First-principles data

Compound	System	Theory	Remark	Δ(E_vac − E_VBM) relative to the bare film (bulk VBM, mean of the two faces) [eV]
Pca2_1 Hf₀.₅Zr₀.₅O₂ (101) slab in vacuum (8 cation layers)	P ∥ c, alternating Hf/Zr planes, 1 × (NH₂⁻ on the P+ face, H⁺ on the P− face) adsorbed per 37 Å²	r²SCAN+rVV10	not checked against measurements; the bare film is only metastable; sensitive to the arrangement of H	-0.35
freestanding (110)-oriented tetragonal ZrO₂ (P42/nmc) thin film with a thickness of 6 cation layers	planes indexed using lattice constants 3.6, 3.6, 5.2 Å, after adsorption of 1 NH₃ on each face of the 26 Å² cell	r²SCAN+rVV10	not checked against measurements; the bare film is only metastable; it may have no barrier to the lower form; sensitive to the arrangement of H; only metastable	-1.39
a free-standing (010) film of 6 cation layers cut from polar orthorhombic (Pca21) HfO2	polar axis c, with 3 H2O taken up on each face per 26 Å² cell	HSE06 on r²SCAN+rVV10 geometries	not checked against measurements; the bare film is only metastable; some molecules are loosely bound and turn easily; sensitive to the arrangement of H	-1.36
freestanding (210) film of orthorhombic TiO₂ (brookite, space group Pbca) with a thickness of 4 cation layers	planes indexed using lattice constants 9.2, 5.4, 5.1 Å, after adsorption of 4 H₂O on each face of the 73 Å² cell	one-shot HSE06 on r²SCAN+rVV10 orbitals and geometries	not checked against measurements; sensitive to the arrangement of H	-0.33